First-principles data

At the r²SCAN level, TiNbSnC (P63mc) shows a shear modulus of 82.3 GPa, a Young's modulus of 211 GPa, a Poisson ratio of 0.28, a density of 7.38 g/cm³, a hydrostatic bulk modulus of 160 GPa and a universal anisotropy index of 0.22.